DFT results

Compound  Space group  Case  Functional  Average Poisson strain [%]
FePtNi2  R-3m  -1% uniaxial strain along [0001]  PBEsol  0.275
TiO2  P3121  ε_[0001] = +0.5%, uniaxial  PBE  -0.214
CoAg  P-6m2  ε_[11-20] = -3%, uniaxial  PBE  0.943
AlCu  R-3m  -1.2% uniaxial strain along [0001]  PBEsol  0.372
ordered W0.5Mo0.5SSe  P-6m2  ε_[1-100] = +1%, uniaxial  r2SCAN+D3(BJ)  -0.185
ordered Sr0.5Ca1.5HgSn  P-4m2  ε_[001] = +3%, uniaxial  PBE  -0.542
delta2-MoN  -  ε_[0001] = +0.5%, uniaxial  PBEsol  -0.154
wurtzite InP  P63mc  -0.8% uniaxial strain along [1-100]  PBEsol  0.222
rhombohedral BaTiO3  -  ε_[0001] = +2%, uniaxial  PBE  -0.150
ordered Cd0.25Zn0.75S  P3m1  ε_[0001] = +2.4%, uniaxial  PBE  -0.611
GaFeO3  R-3  ε_[1-100] = -1.5%, uniaxial  PBEsol  0.523
Mg2ZnO3  P-3m1  ε_[0001] = -1%, uniaxial  PBEsol  0.216
In2GaSeS3  P3m1  ε_[11-20] = +1.5%, uniaxial  r2SCAN+D3(BJ)  -0.706
Co2ZrSi2  I4/mmm  -0.75% uniaxial strain along [110]  PBEsol  0.168
Al7PAs6  R3m  ε_[0001] = +2.4%, uniaxial  PBE  -0.442
IrCoAl2  P4/mmm  ε_[110] = +1%, uniaxial  PBEsol  -0.231
LaNi2Ge2  I4/mmm  ε_[001] = +1%, uniaxial  PBEsol  -0.321
Au4MnO4  I-42m  +0.75% uniaxial strain along [001]  PBE  -0.293
Y2NP  R-3m  ε_[1-100] = -0.8%, uniaxial  PBEsol  0.225
SrAu5  P6/mmm  ε_[0001] = -1.5%, uniaxial  PBE  0.689
CdZnSSe  P3m1  -0.8% uniaxial strain along [0001]  PBEsol  0.260
InAlNSb  R3m  ε_[1-100] = -0.75%, uniaxial  PBE  0.314
Al2PAs  R3m  -0.75% uniaxial strain along [11-20]  PBE  0.183
alpha-AlPO4  -  ε_[11-20] = +3%, uniaxial  PBEsol  -0.414
TaMoC2  P4/mmm  ε_[110] = -2%, uniaxial  PBE  0.368
Ga5P2As3  R3m  +2.25% uniaxial strain along [11-20]  PBEsol  -0.520
Li8GeO6  P63cm  ε_[1-100] = +0.5%, uniaxial  PBEsol  -0.120
ordered Ga0.5Al0.5N  P3m1  ε_[1-100] = +1%, uniaxial  PBE  -0.231
ordered Hf0.5Ti0.5SnO4  P3m1  ε_[0001] = +1%, uniaxial  PBE  -0.396
ordered MoS1.5Se0.5  P3m1  ε_[1-100] = -1%, uniaxial  PBE+D3(BJ)  0.184
CdScInO4  R3m  +1.5% uniaxial strain along [0001]  PBE  -0.379
ordered Zr0.5Ti0.5N  R-3m  ε_[11-20] = -3.6%, uniaxial  PBE  0.938